DFT results

Ge dangling bond backed by Si_2Ge, with added O, in the interface region of SiO2 on a strain-relaxed Si0.5Ge0.5(001) substrate, 0.9 Å into the Si0.5Ge0.5 from interface 1
functional: r²SCAN
remark: one site in one model; a lower structure may be missing; the passivant also bonds to other atoms; its rebonding leaves an atom further out short of a bond; the same calculation in HSE06 missed its lab check
transition level above valence band of Si0.5Ge0.5 (0/-1): 0.55 eV